Simulation summary

free-standing Hf₀.₅Zr₀.₅O₂ slab (parent phase: tetragonal P42/nmc, orientation: (112), cation layers: 8), Miller indices referred to a 3.6 × 3.6 × 5.2 Å cell, alternating Hf and Zr planes, under -1.5% biaxial strain, clean surfaces; one-shot HSE06 on r²SCAN+rVV10 orbitals and geometries (remark: not checked against measurements; the k-mesh can miss a band edge); EA (bulk band edge, higher-vacuum-level surface): 1.91 eV; bulk-based EA of the surface with the lower E_vac: 1.85 eV
isolated slab with 6 metal-atom layers built from bulk ferroelectric Pca21 ZrO₂ in the (100) orientation, polar axis along c, 2 HF adsorbed on each surface per 26 Å² cell; one-shot HSE06 on r²SCAN+rVV10 orbitals and geometries (remark: not checked against measurements; sensitive to the arrangement of H; the k-mesh can miss a band edge); electron affinity E_vac − E_C (bulk E_C, avg. of both faces): 2.75 eV
a free-standing (100) film of 6 cation layers cut from polar orthorhombic (Pca21) HfO2, polar axis c, with 3 H2O taken up on each face per 25 Å² cell; one-shot HSE06 on r²SCAN+rVV10 orbitals and geometries (remark: not checked against measurements; some molecules are loosely bound and turn easily; sensitive to the arrangement of H; the k-mesh can miss a band edge); EA (bulk band edge, higher-vacuum-level surface): 0.95 eV; bulk-based EA of the surface with the lower E_vac: 0.91 eV
a free-standing (11-20) film of 10 cation layers cut from wurtzite (P63mc) GaN, with 1 H2O taken up on each face per 29 Å² cell; one-shot HSE06 on r²SCAN+rVV10 orbitals and geometries (remark: not checked against measurements; sensitive to the arrangement of H; the k-mesh can miss a band edge); electron affinity E_vac − E_C (bulk E_C, avg. of both faces): 4.32 eV